compound, space group, system, method, remark, result
SrPb₂O₂Cl₂, C2/m, "neutral strontium-on-lead antisite (SrPb), 28 atoms per supercell", rSCAN, -, calculated largest Eg near the Fermi energy 2.881 eV; calculated E_LUMO − E_HOMO 2.881 eV
GdP, -, "(001) film, about 8 Å thick", HSE06 hybrid DFT, -, calculated electronic band gap 0.00 eV
MgTiZn₂, -, "(110) film, ~9 Å thick, outermost Mg replaced by Al", HISS, -, vacuum work function 4.51 eV
orthorhombic CaGeO₃ perovskite, -, "(0 0 1)-oriented surface, 7.9-Å-thick slab", HISS, -, calculated lowest direct bandgap 4.037 eV
Li₂NiO₂, P3̄m1, "(0001)-oriented surface, 14.8-Å-thick slab", LDA (VWN), doubtful: it includes the strain energy of another functional's geometry, surface energy per unit area 0.56 J m⁻²
FrAgSnCl6, P312, -, HISS, -, elastic modulus C44 5.43 GPa; frequency of the highest optical mode at Γ in the computed cell 315.7 cm-1; νH 0.358; aggregate compressional wave velocity VP 2.333 km/s; vt (polycrystal) 1.096 km/s; ΘD (elastic) 111.7 K
Pu₄Sb₃P, Pm3̄m, -, DFT (PBEsol), -, mean atomic volume 27.5 Å3/atom
Be₂GeSiP₄, I4̄, -, DFT (PBEsol), -, mean atomic volume 17.0 Å3/atom
Cd4SiSe6, Cc, "Sb substituting for Si, 1 in 4", SevenNet-0+D3(BJ) (machine-learned potential), -, ΔE_sub 1.48 eV
NpPd₂Si₂, I4/mmm, -, rVV10, not the ground state, total magnetic moment per atom 0.75 μB/atom
Ir₄CoAl₅, P4/mmm, "cobalt-site iron (FeCo), substituted fraction x = 1/4", DFT (PBEsol), -, ΔE_sub 0.21 eV
foordite (SnNb₂O₆), -, "(0 0 1)-oriented surface, 11.1-Å-thick slab", r2SCAN+D3(BJ), doubtful: it includes the strain energy of another functional's geometry, surface energy per unit area 0.97 J m⁻²
Li₂NbVSe₄, P6̄m2, -, DFT (PBEsol), without LO-TO splitting, ω_max(Γ) 396 cm-1
SnSSe, P6₃mc, "sheet, 1L", PBE0@PBE, -, calculated lowest direct bandgap 2.884 eV
Hf₄Fe₂PdPtSb₄, I4̄, -, DFT (PBEsol), -, calculated electronic band gap 0.95 eV
Fe10Si, C2/m, -, HSE12, -, total magnetic moment per atom 2.55 μB/atom